DFT results

Task: estimate the r2SCAN meta-GGA result for melt-quenched amorphous GeSiSe (atomic ratio Ge:Si:Se = 5:13:82) (remark: a learned potential made the glass).
Answer: static dielectric constant 7.05

Q: What does r2SCAN with HSE06's shift give for amorphous Zn65In20Ga15 oxide (remark: a learned potential made the glass)?
A: The refractive index at 633 nm is 2.072.